Crystal & Symmetry & System & Theory & Remark & Result \\
\hline
monoclinic HfO$_2$ & - & complex formed by C at the O position and Sn at the Hf position, on the O site with 3 Hf neighbours at a mean 2.08 Å, net spin 1 μB at charge +1 and 2 μB at charge 0 & DD-r²SCAN & one charge is never the lowest (negative U); the spin is unsure & mass-weighted structural difference ΔQ = (Σ m$_i$ ΔR_i²)^½ between charge states +1 and 0 6.32 amu^½ Å; largest shift in atomic position between the relaxed +1 and 0 charge states 0.88 angstrom \\
interstitial H near the interface of amorphous SiO2 on β-Ga2O3(-201) & - & 5.9 Å into the amorphous SiO2 from interface 2, bonded to 1 O at charge +1, bonded to 1 Si at charge -1 & HSE & one site in one model; a metastable level; includes a wider rearrangement of the stack; not converged with the cell's size; this method missed its lab check; includes rebonding & mass-weighted atomic displacement on charge capture or emission, ΔQ (0/-1) 19.3 amu^½ Å \\
cubic GaP & - & P-site vacancy, net spin 0 μB at charge -1 and 1 μB at charge -2 & HISS & one charge is never the lowest (negative U) & mass-weighted structural difference ΔQ = (Σ m$_i$ ΔR_i²)^½ between charge states -1 and -2 3.33 amu^½ Å; largest shift in atomic position between the relaxed -1 and -2 charge states 0.20 angstrom \\
β-Si3N4 & P63/m & B on Si's site next to C on Si's site, net spin 2 μB at charge +1 and 1 μB at charge 0, in a metastable form at charge +1 & r²SCAN & one charge would lose its carrier to a band & mass-weighted structural difference ΔQ = (Σ m$_i$ ΔR_i²)^½ between charge states +1 and 0 1.08 amu^½ Å; largest shift in atomic position between the relaxed +1 and 0 charge states 0.14 angstrom \\
zircon-type HfO$_4$Si & - & Ti at the Hf position, net spin 1 μB at charge -1 and 2 μB at charge -2 & HSE & - & mass-weighted structural difference ΔQ = (Σ m$_i$ ΔR_i²)^½ between charge states -1 and -2 2.23 amu^½ Å; largest shift in atomic position between the relaxed -1 and -2 charge states 0.28 angstrom \\
missing O atom near the interface of amorphous HfO$_2$ with amorphous In$_2$O$_3$ & - & 5.4 Å into the amorphous HfO2 from interface 1, at a site bonded to 2 Hf & HSE & one site in one model; one charge is only metastable; a nearby site is lower; a lower state of another sort isn't counted; not converged with the cell's size; a lower structure may be missing; this method missed its lab check; includes rebonding & mass-weighted atomic displacement on charge capture or emission, ΔQ (+2/0) 24.6 amu^½ Å \\
GaInO$_4$Zn & P2/m & complex formed by W at the In position and a Ga-site vacancy, with its cations ordered, on the In site with 6 O neighbours at a mean 2.19 Å, net spin 2 μB at charge +2 and 1 μB at charge +1 & r²SCAN & one charge would lose its carrier to a band & mass-weighted structural difference ΔQ = (Σ m$_i$ ΔR_i²)^½ between charge states +2 and +1 2.09 amu^½ Å; largest shift in atomic position between the relaxed +2 and +1 charge states 0.17 angstrom \\
4H-SiC & P63mc & Ge on Si's site next to S on C's site, on the hexagonal site of C and the hexagonal site of Si, net spin 1 μB at charge +1 and 0 μB at charge 0 & HISS & the pair isn't bound at some charges & mass-weighted structural difference ΔQ = (Σ m$_i$ ΔR_i²)^½ between charge states +1 and 0 1.21 amu^½ Å; largest shift in atomic position between the relaxed +1 and 0 charge states 0.17 angstrom \\
baddeleyite (O$_2$Zr) & - & N at the O position, on the O site with 3 Zr neighbours at a mean 2.09 Å, net spin 1 μB at charge +2 and 0 μB at charge +1, in a metastable form at charge +1 & DD-r²SCAN & it has rearranged away from the named sites; one charge is never the lowest (negative U) & mass-weighted structural difference ΔQ = (Σ m$_i$ ΔR_i²)^½ between charge states +2 and +1 4.09 amu^½ Å; largest shift in atomic position between the relaxed +2 and +1 charge states 0.49 angstrom \\
beta-Ga$_2$O$_3$ & - & complex formed by a Ga-site vacancy and the H interstitial, on the Ga site with 4 O neighbours at a mean 1.84 Å, net spin 1 μB at charge -1 and 0 μB at charge -2, in a metastable form at charge -1 & DD-r²SCAN & - & mass-weighted structural difference ΔQ = (Σ m$_i$ ΔR_i²)^½ between charge states -1 and -2 2.57 amu^½ Å; largest shift in atomic position between the relaxed -1 and -2 charge states 0.15 angstrom \\
Si-I & - & complex formed by substitutional Zn and substitutional Zn, net spin 2 μB at charge 0 and 1 μB at charge -1 & r²SCAN & the spin is unsure; a lower electronic state was found & mass-weighted structural difference ΔQ = (Σ m$_i$ ΔR_i²)^½ between charge states 0 and -1 0.61 amu^½ Å; largest shift in atomic position between the relaxed 0 and -1 charge states 0.04 angstrom \\
interstitial O near the interface of orthorhombic Hf0.5Zr0.5O2(100) on amorphous SiO2 & - & 0.2 Å into the orthorhombic Hf0.5Zr0.5O2 from interface 1, bonded to 1 Hf + 2 Zr at charge +1, bonded to 1 Hf + 2 Zr at charge -2 & HSE & one site in one model; the defect moves or rebonds away from this site; this method missed its lab check; includes rebonding & mass-weighted atomic displacement on charge capture or emission, ΔQ (0/-2) 11.9 amu^½ Å \\
bixbyite O$_3$Y$_2$ & - & Sc at the Y position, on the Y site with 6 O neighbours at a mean 2.28 Å, net spin 1 μB at charge +1 and 0 μB at charge 0 & HSE & - & mass-weighted structural difference ΔQ = (Σ m$_i$ ΔR_i²)^½ between charge states +1 and 0 2.67 amu^½ Å; largest shift in atomic position between the relaxed +1 and 0 charge states 0.19 angstrom \\
corundum (Al$_2$O$_3$) & - & Cu at the Al position, net spin 2 μB at charge 0 and 1 μB at charge -1 & HSE & - & mass-weighted structural difference ΔQ = (Σ m$_i$ ΔR_i²)^½ between charge states 0 and -1 1.41 amu^½ Å; largest shift in atomic position between the relaxed 0 and -1 charge states 0.11 angstrom \\
rutile GeO2 & P42/mnm & Ru on Ge's site, net spin 3 μB at charge +1 and 2 μB at charge 0 & HSE & - & mass-weighted structural difference ΔQ = (Σ m$_i$ ΔR_i²)^½ between charge states +1 and 0 0.97 amu^½ Å; largest shift in atomic position between the relaxed +1 and 0 charge states 0.05 angstrom \\
HfO$_4$Zr & Pc & oxygen–zirconium divacancy, on the O site with 2 Hf + 1 Zr neighbours at a mean 2.11 Å, net spin 0 μB at charge +2 and 1 μB at charge +1, in a metastable form at charge +2 & HISS & a lower electronic state was found & mass-weighted structural difference ΔQ = (Σ m$_i$ ΔR_i²)^½ between charge states +2 and +1 5.80 amu^½ Å; largest shift in atomic position between the relaxed +2 and +1 charge states 1.13 angstrom \\